Computed values

DFT (r2SCAN) gives rhombohedral ScGaO (R-3m) an E_form of -2.2 eV per atom. DFT (r2SCAN) predicts that triclinic AlHf2O3 (P-1) has a volume per atom of 13 Å^3/atom. r2SCAN+rVV10 predicts that a (110) slab of tetragonal TiMoCo2Ge2 (I-42d) (NSP calculation) has a WF of 4.5 eV. DFT (r2SCAN) gives orthorhombic Ba2ReO3N (Cmcm) a volume per atom of 15 Å^3/atom. DFT (r2SCAN) gives a (0001) slab of trigonal LaMn2N2 (P-3m1) a WF of 2.9 eV. DFT (r2SCAN) predicts that monoclinic Ba2O(O2) (C2/m) has an E_form of -2.4 eV per atom. DFT (r2SCAN) predicts that the (02-1) surface of LiLa3HfTiO9 (P-1) has a γ_surf of 1.2 J m-2. DFT (r2SCAN) gives trigonal CaSi10N14 (P3m1) a magnetization M of 0.0 μB per atom. DFT (r2SCAN) predicts that Mn20Al3C6 (Fm-3m) has a bulk modulus B of 120 GPa. DFT (PBEsol) predicts that a (001) slab of tetragonal MgNi3Pd4 (P4/mmm) has a γ_surf of 1.7 J m-2. hybrid DFT (HSE06) predicts that tetragonal KNa13LaTcSi4O20 (I-4) has a calculated smallest direct gap of 1.99 eV and a bandgap calculated with spin–orbit coupling (SOC) of 1.98 eV. r2SCAN+rVV10 gives Li2PmTl (Fm-3m) a bulk modulus B of 46 GPa. DFT (r2SCAN) gives cubic WMo3 (Fm-3m) a bulk modulus B of 285 GPa. r2SCAN+rVV10 gives tetragonal SrMgPF (P4/nmm) a density of 3.44 g cm⁻³, a formation energy ΔEcp relative to the most competing phases of 18 meV atom⁻¹ and a cohesive energy Ec of 4.36 eV per atom. r2SCAN+rVV10 predicts that Ag2Hg2GeO5 (P2/c) has a density of 8.24 g cm⁻³, a formation energy ΔEcp relative to the most competing phases of 58 meV atom⁻¹ and a cohesive energy Ec of 3.36 eV per atom. r2SCAN+U gives triclinic Cu2MoO5 (P-1) (remark: the magnetic order is undecided) a magnetization M of 0.2 μB per atom. DFT (r2SCAN) gives orthorhombic Ru3O8 (Cmmm) a calculated energy band gap of 0.0 eV. r2SCAN+U predicts that orthorhombic CaFe10O16 (C2221) has a G of 69 GPa and a tensile modulus of 183 GPa. DFT (r2SCAN) gives triclinic CuHfO3 (P-1) a magnetization M of 0.0 μB per atom. DFT (r2SCAN) predicts that triclinic Ba3SrCu2Se4 (P1) has an E_form of -1.8 eV per atom. r2SCAN+U gives orthorhombic Sr3MnO5 (Immm) a density of 5.26 g cm⁻³ and a formation energy ΔEcp relative to the most competing phases of 49 meV atom⁻¹. DFT (r2SCAN) predicts that hexagonal TiTaMn2Ge2 (P-62m) has a density of 8.83 g cm⁻³, a formation energy ΔEcp relative to the most competing phases of 6 meV atom⁻¹, a cohesive energy Ec of 4.94 eV per atom and a Fermi-level density of states of 0.39 per eV per atom. r2SCAN+rVV10 gives the (10-1) surface of Tl2In2Se3 (P21/c) a γ_surf of 0.5 J m-2. DFT (r2SCAN) gives a (310) slab of tetragonal Mn2CoZn (P42/mnm) a γ_surf of 1.8 J m-2. DFT (r2SCAN) gives Ti5V2MnC8 (I4/mmm) a G of 205 GPa and a tensile modulus of 493 GPa. hybrid DFT (HSE06) gives CsSrSi2NH6F22 (P1) a calculated energy band gap of 7.0 eV. DFT (r2SCAN) gives BaRuI6 (Pmma) an E_form of -0.8 eV per atom. r2SCAN+rVV10 predicts that monoclinic TaNb2Te5 (C2/m) has a density of 7.83 g cm⁻³, a formation energy ΔEcp relative to the most competing phases of 9 meV atom⁻¹, a cohesive energy Ec of 4.80 eV per atom and a Fermi-level density of states of 0.35 per eV per atom. r2SCAN+rVV10 gives monoclinic Ga3Se4 (C2/m) a calculated smallest direct gap of 1.11 eV. DFT (r2SCAN) predicts that orthorhombic V12Fe5B2 (Cmmm) has a density of 6.60 g cm⁻³, a cohesive energy Ec of 5.08 eV per atom and a Fermi-level density of states of 0.574 per eV per atom. DFT (r2SCAN) predicts that cubic tantalum(II) oxide (Pm-3m) has a bulk modulus B of 283 GPa. derived from DFT (r2SCAN) gives monoclinic Ti2P3NO13 (Cc) (start: r²SCAN) a band gap of the r2SCAN starting point for G0W0 of 1.81 eV.